We ran r2SCAN with semicore states on an In atom (bonded to 6 O at 2.12 to 2.35 Å) in InGaZnO<sub>4</sub> in the amorphous phase (undefected host, quenched structure no. 7) (remark: such values missed their lab check, which had only other elements; a learned potential made the glass) and found that its ¹¹⁵In NMR quadrupolar coupling parameter C_Q is 240 MHz.

We ran HSE06 on r2SCAN geometries on an In atom (bonded to 5 O at 2.10 to 2.22 Å) in amorphous 1:2:1 indium-gallium-zinc oxide (undefected host, quenched structure no. 2) (remark: such values missed their lab check, which had only other elements; a learned potential made the glass) and found that its ¹¹⁵In NMR quadrupolar coupling parameter C_Q is -199 MHz.

When an In atom (bonded to 5 O; 2.90 Å from the defect) at interstitial H (charge -1; as H on metal; nearest metals Ga at 1.5 Å, In at 2.3 Å, In at 2.9 Å, In at 3.1 Å and In at 3.3 Å) in amorphous 2:1:1 indium-gallium-zinc oxide is calculated with HSE06 on r2SCAN geometries (remark: such values missed their lab check, which had only other elements; a learned potential made the glass; usually not the lowest form at this charge; includes a lasting rearrangement of the glass), the ¹¹⁵In NMR quadrupolar coupling parameter C_Q is 226 MHz.

When an In atom (neighbours O at 2.01, 2.08, 2.23 and 2.31 Å; H at 1.84 Å; nearest metal Ga at 3.10 Å; 1.84 Å from the defect) at an O vacancy holding two H (charge +2; as one H on metal and a hydroxyl; the missing O was bonded to 3 In; nearest metals In at 2.0 Å, In at 2.2 Å, In at 2.2 Å, Ga at 3.0 Å and Zn at 3.1 Å) in amorphous 4:2:3 indium-gallium-zinc oxide is calculated with HSE06 on r2SCAN geometries (remark: such values missed their lab check, which had only other elements; a learned potential made the glass), the ¹¹⁵In NMR quadrupolar coupling parameter C_Q is 323 MHz and the η<sub>Q</sub> is 0.87.

We ran LAK on r2SCAN geometries on an In atom (bonded to 4 O; to 5 O without the defect; 2.25 Å from the defect) at an O vacancy (charge +2; the missing O was bonded to 4 In; nearest metals In at 1.7 Å, In at 2.1 Å, In at 2.3 Å, In at 2.5 Å and Zn at 3.2 Å) in amorphous 5:1:6 indium-gallium-zinc oxide (remark: such values missed their lab check, which had only other elements; a learned potential made the glass; includes a lasting rearrangement of the glass) and found that its ¹¹⁵In NMR quadrupolar coupling parameter C_Q is 262 MHz.

When an In atom (bonded to 6 O; 3.97 Å from the defect) at interstitial H (charge -1; as H on metal; nearest metals In at 1.8 Å, In at 2.1 Å, In at 2.9 Å, In at 2.9 Å and In at 3.2 Å) in amorphous 10:1:1 indium-gallium-zinc oxide is calculated with HSE06 on r2SCAN geometries (remark: such values missed their lab check, which had only other elements; a learned potential made the glass; usually not the lowest form at this charge), the ¹¹⁵In NMR quadrupolar coupling parameter C_Q is -221 MHz.

We ran HSE06 on r2SCAN geometries on an In atom (bonded to 5 O at 2.07 to 2.28 Å) in amorphous 3:1:2 indium-gallium-zinc oxide (undefected host, quenched structure no. 4) (remark: such values missed their lab check, which had only other elements; a learned potential made the glass) and found that its ¹¹⁵In NMR quadrupolar coupling parameter C_Q is -312 MHz.

When an In atom (bonded to 6 O; 3.75 Å from the defect) at an O vacancy (charge +2; the missing O was bonded to 4 In; nearest metals In at 2.2 Å, In at 2.2 Å, In at 2.7 Å, In at 3.4 Å and In at 3.7 Å) in amorphous 4:1:1 indium-gallium-zinc oxide is calculated with LAK on r2SCAN geometries (remark: such values missed their lab check, which had only other elements; a learned potential made the glass; includes a lasting rearrangement of the glass; the sign means little, as η is near 1), the ¹¹⁵In NMR quadrupolar coupling parameter C_Q is 206 MHz.